Q: What does HSE06 on r2SCAN geometries give for a Ga atom (bonded to 4 O at 1.82 to 1.89 Å) (the 4th highest in coupling of 5 such) in amorphous InGaO_x (In/Ga = 1/5) (no defects, quench #6) (remark: such values missed their lab check; a learned potential made the glass)?
A: The ⁷¹Ga QCC (C_Q) is -15.8 MHz.

Q: What does r2SCAN give for a Ga atom (with a share of the trapped electrons; neighbours O at 1.91, 1.94, 1.96 and 2.05 Å; nearest metal Zn at 2.59 Å; 1.55 Å from the defect) at an O vacancy (charge 0; the missing O was bonded to 2 Ga and 1 Zn; nearest metals Zn at 1.5 Å, Ga at 1.6 Å, Ga at 1.8 Å, Ga at 3.1 Å and Ga at 3.3 Å) in amorphous GaZnO_x (Ga/Zn = 2/1) (remark: such values missed their lab check; a learned potential made the glass; the sign means little, as η is near 1)?
A: The ⁷¹Ga QCC (C_Q) is -10.4 MHz and the asymmetry parameter of the nuclear quadrupole interaction is 0.94.